crystal	space group	system	theory	remark	result
Ca3TlN	Pm-3m	-	rMS-RPBEl	-	density of states within about 0.4 eV of the Fermi level 0.654 states/eV per atom
orthorhombic Zr-Pt-Ni-Pd compound ZrPtNi2Pd2	Imm2, No. 44	-	LDA	-	volume 13.9 Å³ per atom
trigonal Ba3ScFe2O9 (barium scandium iron oxide)	P-3m1, No. 164	Sc_Ba^× defect (site 2 of 2), 30-atom cell	PBEsol+U	-	density of states within about 0.4 eV of the Fermi level 0.393 states/eV per atom; spin polarisation near the Fermi level 30.13 %; net spin moment of the cell 15.33 μB; largest spin moment on one atom 4.231 μB
trigonal Sc-Co-Al-Sn compound Sc3CoAl3Sn2	P31m, No. 157	Cd_Al defect, 1 in 9	PBEsol	-	substitution energy 0.61 eV
monoclinic P2W	-	Sn_P defect (8-fold site), 1 in 24	optB88-vdW	-	density of states within about 0.4 eV of the Fermi level 0.344 states/eV per atom
tetragonal Rb2PdAgF6 (rubidium palladium silver fluoride)	I4/mmm, No. 139	Ba_Rb defect, 1 in 6	PBEsol	-	substitution energy -2.87 eV
rhombohedral InSbTe2	R-3m, No. 166	-	SevenNet-l3i5 (machine-learned potential)	-	elastic constant C44 21.29 GPa; Poisson's ratio (Hill average) 0.287
tetragonal ordered Mg1.5Zn0.5Au	P4/mmm, No. 123	V_Au^× defect, 24-atom cell, from the pure elements	HSE06	doubtful: it includes the strain energy of another functional's geometry	formation energy 1.30 eV